Simulation summary

compound, space group, system, functional, result
W2AlRh, "Pmm2, no. 25", -, PBEsol, "density of states within about 0.2 eV of the Fermi energy 0.544 states/eV per atom; Fermi velocity averaged over the Fermi surface 4.006 10⁵ m/s; Drude ħω_p (rms average over x, y and z) 4.665 eV; bulk resistivity × MFP, directional mean 11.77 10⁻¹⁶ Ω m²"
Mg4PtPdGe2, "P-6m2, no. 187", -, PBEsol, density of states within about 0.2 eV of the Fermi energy 0.236 states/eV per atom; G_Hill 47.30 GPa; VRH-averaged elastic modulus E 120.8 GPa; C11 180.4 GPa; C12 94.62 GPa; C13 33.72 GPa
YMn2Ga2C, "P4/mmm, no. 123", under uniaxial strain of -1% in the [100] direction, HSE06, "density of states within about 0.2 eV of the Fermi energy 0.308 states/eV per atom; DOS spin polarization near E_F -4.30 %; highest spin moment of any atom 3.269 Bohr magnetons; total energy per atom referenced to zero strain 0.789 meV per atom; uniaxial stress (+ tensile, − compressive) -1.862 GPa"
anti-CdI2-type dititanium oxide, -, applied [11-20]–[1-100] shear of +1.5%, BEEF-vdW, density of states within about 0.2 eV of the Fermi energy 0.360 states/eV per atom; Fermi velocity averaged over the Fermi surface 3.757 10⁵ m/s; total energy per atom referenced to zero strain 0.936 meV per atom; τ_shear 1.752 GPa